First-principles data

Task: estimate the DFT-r2SCAN result for Y2BiSbSe6 in Pm (fixed Y2BiSbS6 cell).
Answer: ⟨dNN⟩ 2.725 angstrom and Se-site bond distance averaged over the first neighbor shell 2.828 angstrom

Q: What does DFT-r2SCAN give for ordered Mg0.25Cd0.75Se in P-43m (fixed MgCd3S4 cell)?
A: The ⟨dNN⟩ is 2.488 angstrom and the avg. NN distance at the Se site (4 neighbors) is 2.524 angstrom.

Task: estimate the DFT-PBEsol result for Na2InPb in F-43m (on the lattice of Na2CdPb).
Answer: ⟨dNN⟩ 3.183 angstrom and avg. NN distance at the In site (8 neighbors) 3.183 angstrom

Task: estimate the DFT-r2SCAN result for ordered HgS0.25Se0.5Te0.25 in C2/m (fixed Sn4SSe2Te cell).
Answer: ⟨dNN⟩ 2.790 angstrom and avg. NN distance at the Hg site (6 neighbors) 3.035 angstrom

Task: estimate the DFT-r2SCAN result for Be5Ti in P6/mmm (fixed Be5Hf cell).
Answer: ⟨dNN⟩ 2.232 angstrom and avg. NN distance at the Ti site (18 neighbors) 2.762 angstrom

Task: estimate the DFT-r2SCAN result for ZrNi2Cu in P4/mmm (fixed TiNi2Cu cell).
Answer: ⟨dNN⟩ 2.432 angstrom and avg. NN distance at the Zr site (10 neighbors) 2.581 angstrom

Task: estimate the r2SCAN+D3(BJ) result for SbSBr in P3m1 (fixed InSBr cell).
Answer: ⟨dNN⟩ 2.742 angstrom and avg. NN distance at the Sb site (3 neighbors) 2.632 angstrom

Q: What does DFT-r2SCAN give for SrMgAu2 in P4/mmm (fixed CaMgAu2 cell)?
A: The ⟨dNN⟩ is 2.909 angstrom and the avg. NN distance at the Sr site (14 neighbors) is 3.293 angstrom.

Task: estimate the DFT-r2SCAN result for RuRhGaGe in F-43m (fixed RuCoGaGe cell).
Answer: ⟨dNN⟩ 2.546 angstrom and avg. NN distance at the Rh site (8 neighbors) 2.546 angstrom

Q: What does DFT-r2SCAN give for PbZrO3 in R-3 (fixed CaZrO3 cell)?
A: The ⟨dNN⟩ is 2.094 angstrom and the avg. NN distance at the Pb site (6 neighbors) is 2.486 angstrom.

Q: What does DFT-r2SCAN give for Pt2Cd in P-3m1 (fixed Pt2Ag cell)?
A: The ⟨dNN⟩ is 2.773 angstrom and the avg. NN distance at the Cd site (12 neighbors) is 2.808 angstrom.

Q: What does DFT-HSE06 give for MgLiCuSnS4 in I-4 (under biaxial strain of +3% in the (001) plane, other dimensions fixed)?
A: The ⟨dNN⟩ is 2.420 angstrom, the shortest Cu–neighbor distance in the first coordination shell is 2.385 angstrom and the longest center-to-vertex distance in the Cu coordination polyhedron is 2.385 angstrom.

Q: What does DFT-r2SCAN give for Ta2TiSi3C6 in P3m1 (under +2.4% shear between [0001] and [11-20])?
A: The ⟨dNN⟩ is 1.954 angstrom, the shortest Si–neighbor distance in the first coordination shell is 1.919 angstrom and the longest center-to-vertex distance in the Si coordination polyhedron is 1.949 angstrom.

Q: What does DFT-r2SCAN give for KTaF6 in Fm-3m (fixed TlTaF6 cell)?
A: The ⟨dNN⟩ is 2.023 angstrom.

Q: What does DFT-HSE06 give for CaGeP2O8 in C2/m (fixed CaSnP2O8 cell)?
A: The ⟨dNN⟩ is 1.632 angstrom and the avg. NN distance at the Ge site (6 neighbors) is 1.906 angstrom.

Task: estimate the DFT-r2SCAN result for TaPt8 in I4/mmm (+1.6% uniaxial strain along [100], other dimensions held).
Answer: ⟨dNN⟩ 2.754 angstrom, shortest Pt–neighbor distance in the first coordination shell 2.727 angstrom and longest center-to-vertex distance in the Pt coordination polyhedron 2.921 angstrom

Q: What does DFT-r2SCAN give for Ga2S2Te in I41md (+3% uniaxial strain along [100], other dimensions held)?
A: The ⟨dNN⟩ is 2.358 angstrom, the shortest Te–neighbor distance in the first coordination shell is 2.563 angstrom and the longest center-to-vertex distance in the Te coordination polyhedron is 2.585 angstrom.

Q: What does DFT-HSE06 give for Tl2Ga3P3S3 in Pm (fixed Tl2In3P3S3 cell)?
A: The ⟨dNN⟩ is 2.408 angstrom and the avg. NN distance at the Ga site (4 neighbors) is 2.437 angstrom.

Q: What does DFT-r2SCAN give for LiGaS2 in I-42d (fixed LiInS2 cell)?
A: The ⟨dNN⟩ is 2.403 angstrom and the avg. NN distance at the Ga site (4 neighbors) is 2.344 angstrom.

Q: What does DFT-r2SCAN give for SrMoO4 in C2/c (fixed HgMoO4 cell)?
A: The ⟨dNN⟩ is 1.871 angstrom and the avg. NN distance at the Sr site (2 neighbors) is 2.346 angstrom.

Task: estimate the DFT-PBEsol result for CaLaPd2Sb2 in P-3m1 (fixed BaLaPd2Sb2 cell).
Answer: ⟨dNN⟩ 2.905 angstrom and avg. NN distance at the Ca site (12 neighbors) 3.476 angstrom

Q: What does DFT-r2SCAN give for Ta3Cu2 in I4/mmm (fixed V3Cu2 cell)?
A: The ⟨dNN⟩ is 2.480 angstrom and the avg. NN distance at the Ta site (14 neighbors) is 2.744 angstrom.

Q: What does DFT-r2SCAN give for CdPbO3 in R-3 (fixed CdSnO3 cell)?
A: The ⟨dNN⟩ is 2.112 angstrom and the avg. NN distance at the Pb site (6 neighbors) is 2.152 angstrom.

Q: What does DFT-r2SCAN give for body-centered cubic Ta (uniaxial strain ∥ [111]: +2.4%, transverse dimensions constant)?
A: The ⟨dNN⟩ is 2.872 angstrom, the shortest Ta–neighbor distance in the first coordination shell is 2.872 angstrom and the longest center-to-vertex distance in the Ta coordination polyhedron is 2.933 angstrom.

Q: What does DFT-HSE06 give for MgGeP2 in I-42d (under +1.5% shear between [100] and [001])?
A: The ⟨dNN⟩ is 2.380 angstrom, the shortest Ge–neighbor distance in the first coordination shell is 2.326 angstrom and the longest center-to-vertex distance in the Ge coordination polyhedron is 2.336 angstrom.

Q: What does DFT-r2SCAN give for tetragonal BaO2 in I4/mmm (under +1.2% shear between [001] and [110])?
A: The ⟨dNN⟩ is 1.883 angstrom, the shortest O–neighbor distance in the first coordination shell is 1.480 angstrom and the longest center-to-vertex distance in the O coordination polyhedron is 1.480 angstrom.

Task: estimate the DFT-PBEsol result for Sr3FeCu2O6 in C2/m (fixed Ca3FeCu2O6 cell).
Answer: ⟨dNN⟩ 2.019 angstrom and avg. NN distance at the Sr site (8 neighbors) 2.481 angstrom

Q: What does DFT-r2SCAN give for BaTa2As2O11 in R-3m (under biaxial strain of +2.4% in the (11-20) plane, other dimensions fixed)?
A: The ⟨dNN⟩ is 1.834 angstrom and the longest center-to-vertex distance in the O coordination polyhedron is 1.905 angstrom.

Task: estimate the DFT-r2SCAN result for Fe5Co in Cmmm (fixed Fe5Ir cell).
Answer: ⟨dNN⟩ 2.502 angstrom and avg. NN distance at the Co site (8 neighbors) 2.506 angstrom

Task: estimate the DFT-r2SCAN result for TaAu2Al in P63/mmc (fixed ZrAu2Al cell).
Answer: ⟨dNN⟩ 2.735 angstrom and avg. NN distance at the Ta site (8 neighbors) 2.921 angstrom

Q: What does DFT-r2SCAN give for MnRh2Ga in Fm-3m (uniaxial strain ∥ [001]: +1.5%, transverse dimensions constant)?
A: The ⟨dNN⟩ is 2.620 angstrom, the shortest Mn–neighbor distance in the first coordination shell is 2.620 angstrom and the longest center-to-vertex distance in the Mn coordination polyhedron is 2.620 angstrom.

Task: estimate the DFT-PBEsol result for ordered Si0.5Ge0.25Sn0.25 in P3m1 (under biaxial strain of -3% in the (10-10) plane, other dimensions fixed).
Answer: ⟨dNN⟩ 2.399 angstrom, shortest Ge–neighbor distance in the first coordination shell 2.347 angstrom and longest center-to-vertex distance in the Ge coordination polyhedron 2.521 angstrom